DFT results

Within r2SCAN+rVV10, CrIn2Se4 [#74] is found to have a stiffness coefficient c11 of 83.0 GPa, a stiffness coefficient c12 of 42.4 GPa, a stiffness coefficient c13 of 52.5 GPa, a stiffness coefficient c22 of 100 GPa, a stiffness coefficient c23 of 61.8 GPa and a stiffness coefficient c33 of 69.1 GPa.
Y5PtCu2 [I4/mcm] was studied in DFT-r2SCAN, where its ρλ along the worst axis equals 31.0 ×10⁻¹⁶ Ω m² and its current spin polarization equals -3 %.